[VO(H3SiO4)2(H2O)3]⁺ dissolved in water (distorted octahedral, singlet, ligand bound by 2 O, protonated at O ×6; ligand, in any protonation state: silicate) was studied in ωB97M-V/SMD//B3LYP-D4 with no outer waters, where its lowest Wiberg bond order from V to the ligand's O equals 0.91, its max V–O(ligand) WBI equals 0.93, its V–oxo Wiberg bond index equals 2.13, its smallest WBI between V and a coordinated water molecule equals 0.16 and its WBI_max(V–OH₂) equals 0.33.